rev-vdW-DF2 run on cyclo[CCCCH(O)CHCH] surface species on molybdenum (321) finished: shortest bond from adsorbate O to surface Mo = 2.10 Å, shortest bond from adsorbate C to surface Mo = 2.10 Å, O-C bond length within the adsorbate = 1.47 Å, longest C-C bond length within the adsorbate = 1.58 Å
r²SCAN run on hydrogen interstitial (H_i) in the vicinity of the bixbyite In2O3(001)–amorphous Al2O3 interface, 7.3 Å into the bixbyite In2O3 from interface 1, bonded to 1 O at charge +1, bonded to 2 In at charge -1 (remark: one site in one model; a metastable level in HSE06; the same calculation in HSE06 missed its lab check) finished: transition level above valence band of bixbyite In2O3 (0/-1) = 1.62 eV
r²SCAN run on a-InGaZnO4 (cooling rate 3 K/ps), O atom (bonded to 2 Ga and 1 Zn; 3.71 Å from the defect) at interstitial H (charge -1; as H on metal; nearest metals Zn at 1.6 Å, Zn at 1.8 Å, Ga at 2.8 Å, Ga at 3.0 Å and In at 3.1 Å) (remark: not checked against measurements; a learned potential made the glass; usually not the lowest form at this charge; without the cell's charged background, about 0.2 eV higher per unit of positive charge; with the core hole its sign may differ) finished: initial-state O 1s binding-energy shift (relative to its element's mean in the defect-free film) = -0.03 eV, initial-state O 1s binding-energy shift (relative to the same atom without the defect) = 0.11 eV
PBEsol on r2SCAN geometries run on SiC (#186), substitutional Sn on the Si site at the (4,2) single Shockley stacking fault on the (0001) plane, polytype 6H, Zhdanov numbers along the outward normal of the Si face, net charge 0 (remark: not checked against measurements) finished: segregation energy (on the site nearest the fault plane, negative if bound) = 0.043 eV, segregation energy (on the lowest site near the fault, negative if bound) = 0.000 eV
r²SCAN run on diamond cubic Si, substitutional niobium atom (NbSi) (remark: may be far off, from a poor partition) finished: Bader charge of the Nb atom (defect charge +1) = 0.86 e, Bader charge of the Nb atom (defect charge 0) = 0.83 e, Bader charge of the Nb atom (defect charge -1) = 0.80 e
transition-state theory on HSE06-D3(BJ)//r2SCAN+rVV10 run on hydroxylated α-cristobalite SiO2(101) with 4.9 single silanols per nm², reaction O-H* + Si2Cl6 → O-Si(SiCl3)Cl2* + HCl (first ligand exchange; SiCl3 = trichlorosilyl), 1.63 nm² surface cell (remark: r2SCAN+rVV10 missed its lab check on barriers) finished: log10 of the rate constant of crossing the barrier in s⁻¹ (from the adsorbed state, 300 °C) = 6.0, log10 of the rate constant of crossing the barrier in s⁻¹ (from the adsorbed state, 400 °C) = 6.8
PBE0-D3(BJ)//ωB97X-D3(BJ) run on the gas-phase ion-pair formation e⁻ + Nb(NtBu)(NEt2)2 → Nb(NtBu)(NEt2)⁻ + NEt2⁺ (rearranged) + e⁻ (remark: not checked against measurements; a ground state's spin is unsure) finished: thermochemical threshold energy at 0 K = 8.34 eV
PBEsol run on SrZnSb2 (Pnma), r2SCAN structure, axes b < c < a (remark: without dispersion, so weakly bound layers or chains may lie too far apart; its Fermi surface is small, so slight doping could change this greatly) finished: product ρλ of resistivity and mean free path (constant mean free path, along a) = 393 ×10⁻¹⁶ Ω m², product ρλ of resistivity and mean free path (constant mean free path, along b) = 113 ×10⁻¹⁶ Ω m², product ρλ of resistivity and mean free path (constant mean free path, along c) = 249 ×10⁻¹⁶ Ω m², product ρλ of resistivity and mean free path (constant mean free path, from the conductivity's mean over directions) = 195 ×10⁻¹⁶ Ω m²